{"compound": "cleavage of the Si–H bond in the silicon cluster model Si(SiH3)3–H by HF in aqueous solution", "system": "with 3 extra water molecules treated explicitly, 1 mol L⁻¹ etchant, direct pathway involving no adduct", "method": "ωB97M-V/SMD//B3LYP-D4", "remark": "this method missed its lab check", "Gibbs free energy barrier at 25 °C (largest rise from the reactants or any preceding minimum) [kJ/mol]": 106.3, "log10 of the Eyring rate constant per bond (s⁻¹) at 25 °C and 1 M etchant": -5.8, "log10 of the dilute-limit bimolecular TST rate constant per bond in M⁻¹ s⁻¹ at 25 °C": -5.8}